bare molybdenum(110) versus amorphous SiO2, OH coverage 4.1 nm⁻², initial uptake of Mo(CO)6 after the inhibitor 1,3-dimethylimidazol-2-ylidene (100 Pa; a layer with a one-molecule gap in each cell wherever it stays, which leaves SiO2 with none), precursor at 10 Pa by transition-state theory on optB88-vdW//r²SCAN+rVV10 (no better than guessing on published processes) (remark: r2SCAN+rVV10 missed its lab check on sticking probabilities; first steps on ideal surfaces, not a film's selectivity; one patch of a glass that a learned potential made; the slab has a lower form; this approach missed its lab check on selectivity; uptake on Mo(110) is rough; uptake on SiO2 may be too high) => log10 of the uptake rate ratio of Mo(110) to SiO2 at 150 °C 7.1, log10 of the uptake rate ratio of Mo(110) to SiO2 at 250 °C 6.6, log10 of the uptake rate ratio of Mo(110) to SiO2 at 350 °C 6.2